Computed values

N on Si's site next to interstitial H in diamond cubic Si (Fd-3m) was studied in HSE06 (remark: shallow levels aren't counted), where its energetically favoured charge state throughout the gap equals 0 e. Be<sub>Ga</sub>-Te<sub>As</sub> in gallium monoarsenide (GaAs) was studied in HSE06 (remark: shallow levels aren't counted), where its energetically favoured charge state throughout the gap equals 0 e. W<sub>Mo</sub> in 2H-moly disulfide was studied in HSE06 (remark: shallow levels aren't counted), where its energetically favoured charge state throughout the gap equals 0 e. F<sub>O</sub>-F<sub>O</sub> in zinc monoxide (ZnO) was studied in HSE06 (remark: shallow levels aren't counted), where its energetically favoured charge state throughout the gap equals 2 e. Cd<sub>In</sub>-Sn<sub>In</sub> in indium monophosphide (InP) was studied in HSE06 (remark: shallow levels aren't counted), where its energetically favoured charge state throughout the gap equals 0 e. Within HSE06, P<sub>N</sub>-Si<sub>Ga</sub> in gallium mononitride (GaN) (remark: shallow levels aren't counted) is found to have an energetically favoured charge state throughout the gap of 1 e. Zn<sub>Ge</sub> in germanium (Ge) was studied in HSE06 (remark: shallow levels aren't counted), where its energetically favoured charge state throughout the gap equals -2 e.